According to DFT-PBEsol, S on Ge's site next to S on Ge's site in diamond-cubic Ge (space group Fd-3m) (at the measured lattice, charge +2, D3d symmetry) has an average S–Ge bond length (3 bonds) for the second of the defect's two S atoms (64-site supercell, single k-point) of 2.387 Å and an interatomic distance d_S–Ge averaged over 3 Ge atoms adjacent to one member of the defect's S pair (single-k-point calculation, 64-site supercell) of 2.387 Å.